First-principles data

## CdTe (F-43m, cubic), in biaxial tension in (111), equal strains in the plane, free along its normal
RPBE results
remark: past the first instability in r2SCAN
average in-plane true stress at 16% biaxial strain: 4.71 GPa
average in-plane true stress at 18% biaxial strain: 4.76 GPa
average in-plane true stress at 20% biaxial strain: 4.75 GPa
average in-plane true stress at 22% biaxial strain: 4.67 GPa
average in-plane true stress at 24% biaxial strain: 4.56 GPa

## LiO3Ta (R3c, rhombohedral), LiNbO3-type structure, in biaxial tension in (11-20), equal strains in the plane, free along its normal
RPBE results
remark: past the first instability in r2SCAN
average in-plane true stress at 8% biaxial strain: 9.75 GPa